* Hg2NiRh (P4/mmm, tetragonal): DFT-r2SCAN lowest zone-centre optic mode frequency (negative when imaginary) 42.85 cm-1
* Ge2NbTaZr2 (P-4m2, tetragonal): DFT-HSE06 lowest zone-centre optic mode frequency (negative when imaginary) 120.1 cm-1
* AsLiSr (P4/nmm, tetragonal), same cell size and shape as LiSrP: DFT-HSE06 lowest zone-centre optic mode frequency (negative when imaginary) 98.03 cm-1
* GaLiSe4Zn2 (I-42m, tetragonal): vdW-DF2 theoretical band gap E_g 1.08 eV